Simulation summary

bare (001) surface of the monoclinic polymorph of ZrO$_{2}$, ordered monolayer of the alcohol C10H5F17O (R-OH → RO* + H*, R = 1H,1H,2H,2H-perfluorodecyl, H* on a surface anion), 1.86 molecules per nm², 1 per cell by BEEF-vdW on rev-vdW-DF2 geometries (remark: not checked against measurements; the surface may rebuild to a lower form; the reference surface relaxed to a lower form) -> reaction energy per molecule relative to the uncoated surface and gas-phase molecules (negative = favorable) -2.64 eV
bare α-Al2O3(0001), reaction AlCl3(NMe3)* + 3 H* (on O) → Al vacancy holding 3 H + AlCl3(NMe3)(g) at a top Al atom (originally bonded to 3 O), 1.37 nm² cell by r2SCAN+rVV10 (remark: not checked against measurements; a state may be metastable) -> desorption energy of the volatile etch product 2.35 eV
Zn-doped 4H-SiC (P6₃mc, 1.3×10²¹ cm⁻³, 2.78% of C sites substituted), periodic array of neutral dopants, site beside 4 Si (hexagonal), at the undoped r2SCAN lattice, site symmetry 3m by r2SCAN (remark: not checked against measurements; another form is close in energy, and other methods may prefer it) -> c-axis strain ε$_{c}$ for an unconstrained cell 1.091 %, relative change in lattice parameter perpendicular to c at zero stress 0.473 %, dopant-induced linear strain normalized to dopant density 5.05 Å³, calculated strain-only band gap change ΔE$_{g}$ on doping -0.030 eV
amorphous HfSiO4, reaction Hf-O + H2S → Hf-SH + H-O of one molecule with one Hf-O bond, at one 2 Å bond picked for a low transition state, with the attacked Hf bonded to 6 O, and the leaving O to 1 Si and 1 Hf at an angle of 164° to the bond by rev-vdW-DF2 on r2SCAN+rVV10 geometries (remark: not checked against measurements; a learned potential made the glass; other bonds change too; the search is unsure in glasses with a metal) -> energy of the unreacted molecule adjacent to the bond vs. the isolated molecule and guest-free glass -0.85 eV
vacancy of Sn beside an adatom of H in free-standing monolayer 1T-SnS2 by r2SCAN+rVV10 (remark: such values missed their lab check) -> (2−/−) level relative to the valence band maximum 2.65 eV, (2−/−) level's depth below the conduction band minimum -0.70 eV, charge-state transition energy E(-1/-2) on the absolute vacuum scale -4.46 eV
tantalum monophosphide (TaP) (I4$_{1}$md, tetragonal), isolated [100] nanowire with a diameter of 2.05 nm, made, 70 atoms per repeat, as Ta35P35, 300 K, current along the wire by r2SCAN (remark: not checked against measurements; partly reconstructed from the ideal cut; magnetic here, unlike the bulk, perhaps spuriously; another spin state competes; the k-mesh may miscount a channel) -> ballistic conductance 7.23 G₀, ballistic conductance per unit cross-sectional area 0.169 ×10¹⁵ S/m², Sharvin conductance per unit area relative to the bulk value 3.31, bulk-normalized conductivity (CRTA, same τ as bulk) 1.10, relative contribution of the majority spin channel to the total ballistic conductance 51 %
Ga(C$_{2}$H$_{5}$)(CH$_{3}$O)$_{2}$ + CH$_{3}$OH → Ga(CH$_{3}$O)$_{3}$ + C$_{2}$H$_{6}$ (gas-phase protonolysis) by transition-state theory with Eckart tunneling on PBE0-D3(BJ)//ωB97X-D3(BJ) (remark: the same calculation in ωB97M-V missed its lab check on rates) -> log₁₀ of the rate coefficient in cm³ molecule⁻¹ s⁻¹ at 100 °C in the high-pressure limit -22.2, log₁₀ of the rate coefficient in cm³ molecule⁻¹ s⁻¹ at 200 °C in the high-pressure limit -20.7, log₁₀ of the rate coefficient in cm³ molecule⁻¹ s⁻¹ at 300 °C in the high-pressure limit -19.7, log₁₀ of the rate coefficient in cm³ molecule⁻¹ s⁻¹ at 400 °C in the high-pressure limit -18.9
vacuum-separated Hf$_{0.5}$Zr$_{0.5}$O$_{2}$ (001) slab containing 6 cation planes and constructed from the non-centrosymmetric orthorhombic structure (space group Pca2_1), polar axis c, Hf and Zr in alternate planes, with 1 × (O replaced by 2 Cl) on each face per 26 Å² cell, faces named by its polarization as cut by r2SCAN+rVV10 (remark: not checked against measurements; the film left that phase as it relaxed, and what it became depends on the search) -> effective coordination number in cation layer 6, counted from the positively polarized surface 5.4